DFT results

We ran r²SCAN on AlPd2Pr (Pnma) and found that its free-carrier plasma frequency is 2.86 eV, its root-mean-square Fermi velocity is 3.60 ×10⁵ m/s, its electrical resistivity times electron MFP is 23.2 ×10⁻¹⁶ Ω m², its smallest intraband plasma frequency is 2.71 eV, its maximum plasma frequency is 3.10 eV and its best-axis ρλ is 20.1 ×10⁻¹⁶ Ω m².

We ran r²SCAN on Pd4Si (P4/nbm) and found that its free-carrier plasma frequency is 5.08 eV, its root-mean-square Fermi velocity is 5.97 ×10⁵ m/s, its electrical resistivity times electron MFP is 11.9 ×10⁻¹⁶ Ω m², its smallest intraband plasma frequency is 5.01 eV, its maximum plasma frequency is 5.23 eV and its best-axis ρλ is 10.9 ×10⁻¹⁶ Ω m².

When ScIrPtAl (F-43m) is calculated with r²SCAN, the free-carrier plasma frequency is 5.84 eV, the root-mean-square Fermi velocity is 6.31 ×10⁵ m/s and the electrical resistivity times electron MFP is 9.46 ×10⁻¹⁶ Ω m².

We ran r²SCAN on Au11BaIn (C2/m) and found that its free-carrier plasma frequency is 4.66 eV, its root-mean-square Fermi velocity is 7.75 ×10⁵ m/s, its electrical resistivity times electron MFP is 18.6 ×10⁻¹⁶ Ω m², its smallest intraband plasma frequency is 3.91 eV, its maximum plasma frequency is 5.27 eV and its best-axis ρλ is 15.0 ×10⁻¹⁶ Ω m².

When Rb2SSb2Sc2 (I4/mmm) is calculated with r²SCAN+rVV10, the free-carrier plasma frequency is 1.33 eV, the root-mean-square Fermi velocity is 3.25 ×10⁵ m/s, the electrical resistivity times electron MFP is 95.7 ×10⁻¹⁶ Ω m², the smallest intraband plasma frequency is 1.10 eV, the maximum plasma frequency is 1.43 eV and the best-axis ρλ is 89.7 ×10⁻¹⁶ Ω m².

We ran r²SCAN on CoP8W (P-31c) and found that its free-carrier plasma frequency is 2.71 eV, its root-mean-square Fermi velocity is 3.53 ×10⁵ m/s, its electrical resistivity times electron MFP is 24.9 ×10⁻¹⁶ Ω m², its smallest intraband plasma frequency is 2.27 eV, its maximum plasma frequency is 2.90 eV and its best-axis ρλ is 21.6 ×10⁻¹⁶ Ω m².

When NiSe3V (Ama2) is calculated with r²SCAN+rVV10, the free-carrier plasma frequency is 2.10 eV, the root-mean-square Fermi velocity is 2.36 ×10⁵ m/s, the electrical resistivity times electron MFP is 28.6 ×10⁻¹⁶ Ω m², the smallest intraband plasma frequency is 1.00 eV, the maximum plasma frequency is 2.80 eV and the best-axis ρλ is 17.4 ×10⁻¹⁶ Ω m².

When N3OSn4Ti8 (P-3m1) is calculated with r²SCAN, the free-carrier plasma frequency is 4.63 eV, the root-mean-square Fermi velocity is 3.99 ×10⁵ m/s, the electrical resistivity times electron MFP is 10.8 ×10⁻¹⁶ Ω m², the smallest intraband plasma frequency is 2.59 eV, the maximum plasma frequency is 5.37 eV and the best-axis ρλ is 7.88 ×10⁻¹⁶ Ω m².

When B12CaY (Fm-3m) is calculated with r²SCAN, the free-carrier plasma frequency is 4.05 eV, the root-mean-square Fermi velocity is 9.37 ×10⁵ m/s and the electrical resistivity times electron MFP is 28.3 ×10⁻¹⁶ Ω m².

We ran r²SCAN on Ir2PtSc4Zn (R-3m) and found that its free-carrier plasma frequency is 4.16 eV, its root-mean-square Fermi velocity is 5.44 ×10⁵ m/s, its electrical resistivity times electron MFP is 16.0 ×10⁻¹⁶ Ω m², its smallest intraband plasma frequency is 3.93 eV, its maximum plasma frequency is 4.27 eV and its best-axis ρλ is 15.5 ×10⁻¹⁶ Ω m².

When Au7Ca2Zn12 (P-6) is calculated with r²SCAN, the free-carrier plasma frequency is 4.76 eV, the root-mean-square Fermi velocity is 6.63 ×10⁵ m/s, the electrical resistivity times electron MFP is 15.6 ×10⁻¹⁶ Ω m², the smallest intraband plasma frequency is 4.22 eV, the maximum plasma frequency is 5.70 eV and the best-axis ρλ is 11.0 ×10⁻¹⁶ Ω m².

We ran r²SCAN on ordered Na0.5Li1.5PaS3 (C2/m) and found that its free-carrier plasma frequency is 0.32 eV, its root-mean-square Fermi velocity is 0.84 ×10⁵ m/s, its electrical resistivity times electron MFP is 515 ×10⁻¹⁶ Ω m², its smallest intraband plasma frequency is 0.10 eV, its maximum plasma frequency is 0.50 eV and its best-axis ρλ is 231 ×10⁻¹⁶ Ω m².

When AuBa2Bi2Pd (P-6m2) is calculated with r²SCAN+rVV10, the free-carrier plasma frequency is 2.91 eV, the root-mean-square Fermi velocity is 6.60 ×10⁵ m/s, the electrical resistivity times electron MFP is 39.2 ×10⁻¹⁶ Ω m², the smallest intraband plasma frequency is 0.26 eV, the maximum plasma frequency is 3.56 eV and the best-axis ρλ is 26.3 ×10⁻¹⁶ Ω m².

We ran r²SCAN on Fe13Si2 (P-1) and found that its free-carrier plasma frequency is 4.28 eV, its root-mean-square Fermi velocity is 4.20 ×10⁵ m/s, its electrical resistivity times electron MFP is 13.4 ×10⁻¹⁶ Ω m², its smallest intraband plasma frequency is 4.15 eV, its maximum plasma frequency is 4.38 eV and its best-axis ρλ is 12.8 ×10⁻¹⁶ Ω m².

We ran r²SCAN on As3Ca2CuPt4 (P-4m2) and found that its free-carrier plasma frequency is 4.21 eV, its root-mean-square Fermi velocity is 5.48 ×10⁵ m/s, its electrical resistivity times electron MFP is 15.5 ×10⁻¹⁶ Ω m², its smallest intraband plasma frequency is 3.41 eV, its maximum plasma frequency is 4.57 eV and its best-axis ρλ is 13.1 ×10⁻¹⁶ Ω m².

When Si6Ta2W (C222) is calculated with r²SCAN, the free-carrier plasma frequency is 2.86 eV, the root-mean-square Fermi velocity is 4.19 ×10⁵ m/s, the electrical resistivity times electron MFP is 28.7 ×10⁻¹⁶ Ω m², the smallest intraband plasma frequency is 2.22 eV, the maximum plasma frequency is 3.41 eV and the best-axis ρλ is 25.0 ×10⁻¹⁶ Ω m².

When AgGa4 (Cmcm) is calculated with r²SCAN, the free-carrier plasma frequency is 6.20 eV, the root-mean-square Fermi velocity is 9.77 ×10⁵ m/s, the electrical resistivity times electron MFP is 13.1 ×10⁻¹⁶ Ω m², the smallest intraband plasma frequency is 5.23 eV, the maximum plasma frequency is 7.15 eV and the best-axis ρλ is 10.1 ×10⁻¹⁶ Ω m².

When La3MgPd8 (R3m) is calculated with r²SCAN, the free-carrier plasma frequency is 2.64 eV, the root-mean-square Fermi velocity is 3.84 ×10⁵ m/s, the electrical resistivity times electron MFP is 28.2 ×10⁻¹⁶ Ω m², the smallest intraband plasma frequency is 2.26 eV, the maximum plasma frequency is 2.81 eV and the best-axis ρλ is 24.7 ×10⁻¹⁶ Ω m².

We ran r²SCAN on In2MgSn6 (C2/m) and found that its free-carrier plasma frequency is 0.89 eV, its root-mean-square Fermi velocity is 4.16 ×10⁵ m/s, its electrical resistivity times electron MFP is 286 ×10⁻¹⁶ Ω m², its smallest intraband plasma frequency is 0.78 eV, its maximum plasma frequency is 0.96 eV and its best-axis ρλ is 256 ×10⁻¹⁶ Ω m².

When Cu5Zr (F-43m) is calculated with r²SCAN, the free-carrier plasma frequency is 4.12 eV, the root-mean-square Fermi velocity is 3.71 ×10⁵ m/s and the electrical resistivity times electron MFP is 11.2 ×10⁻¹⁶ Ω m².

When CaFe6Ge6 (P6/mmm) is calculated with r²SCAN, the free-carrier plasma frequency is 1.81 eV, the root-mean-square Fermi velocity is 2.66 ×10⁵ m/s, the electrical resistivity times electron MFP is 41.7 ×10⁻¹⁶ Ω m², the smallest intraband plasma frequency is 1.63 eV, the maximum plasma frequency is 1.89 eV and the best-axis ρλ is 39.6 ×10⁻¹⁶ Ω m².

We ran r²SCAN on Al2Au2Mg (Pmmn) and found that its free-carrier plasma frequency is 6.57 eV, its root-mean-square Fermi velocity is 10.8 ×10⁵ m/s, its electrical resistivity times electron MFP is 12.9 ×10⁻¹⁶ Ω m², its smallest intraband plasma frequency is 4.88 eV, its maximum plasma frequency is 7.40 eV and its best-axis ρλ is 10.3 ×10⁻¹⁶ Ω m².

We ran r²SCAN on NiPTi (P2_1/m) and found that its free-carrier plasma frequency is 1.76 eV, its root-mean-square Fermi velocity is 1.39 ×10⁵ m/s, its electrical resistivity times electron MFP is 24.5 ×10⁻¹⁶ Ω m², its smallest intraband plasma frequency is 1.60 eV, its maximum plasma frequency is 1.88 eV and its best-axis ρλ is 21.9 ×10⁻¹⁶ Ω m².

We ran r²SCAN on Ni3Sb (Pm-3m) and found that its free-carrier plasma frequency is 4.25 eV, its root-mean-square Fermi velocity is 3.23 ×10⁵ m/s, its electrical resistivity times electron MFP is 9.84 ×10⁻¹⁶ Ω m² and its charge-current spin polarization Pj is 43 %.